Calculated properties

YCoC in P42/mmc | r²SCAN+rVV10 | magnetic moment 0.00 μB per atom
NaLaSiSe4 in P21 | r²SCAN+rVV10 | magnetic moment 0.00 μB per atom
LuPtP in P-6m2 | DFT (r2SCAN) | magnetic moment 0.00 μB per atom
lead dioxide in Pnma | DFT (r2SCAN) | magnetic moment 0.00 μB per atom
YSnGe in Cmcm | DFT (r2SCAN) | magnetic moment 0.00 μB per atom
AcOs in Cmcm | DFT (PBE) | magnetic moment 0.00 μB per atom
LiMnO2 in Pmmn | r²SCAN+U | magnetic moment 0.00 μB per atom
TiNiSi-type ScRuSi | DFT (PBEsol) | magnetic moment 0.00 μB per atom
zirconium(IV) nitride in P21/m | DFT (r2SCAN) | magnetic moment 0.00 μB per atom
Tb2Ir3Si5 in Ibam | DFT (r2SCAN) (remark: 4f moments left out) | magnetic moment 0.00 μB per atom
KHf4Os3Au2 in P4/mmm | DFT (r2SCAN) | magnetic moment 0.00 μB per atom
WN2 in P-6m2 | DFT (r2SCAN) | magnetic moment 0.00 μB per atom